| Crystal | Case | Theory | Remark | Result |
|---|---|---|---|---|
| fluorinated bixbyite In2O3(111), with 10.1 F per nm² | etch step *InF3 + *O + HF(g) + HF(g) → *InF3-F + *O-H + HF(g) (HF splitting its H-F bond over InF3 and O, with a second HF as the proton's relay), at a site with one In that starts bonded to O at 2.09, O at 2.17, O at 2.29, F at 2.11, F at 2.16 and F at 2.24 Å, 1.78 nm² cell | r²SCAN+rVV10 | the saddle covers only a later part of the step; the surface has many forms, and lower ones may exist; charges from the smooth valence density | Bader charge of the reacting O atom at the transition state -1.25 e; Bader charge of the reacting In atom at the transition state 2.10 e |
| bare α-Al2O3(1-102) | etch step *Al + *OH + HCl(g) → *Al-Cl + H2O(g) (HCl turning OH into H2O; once the site has reacted with 1 HCl), 1.22 nm² cell | r²SCAN+rVV10 | the saddle covers only a later part of the step; charges from the smooth valence density | Bader charge of the reacting O atom at the transition state -1.52 e; Bader charge of the reacting Cl atom at the transition state -0.40 e; Bader charge of the reacting H atom at the transition state 0.39 e |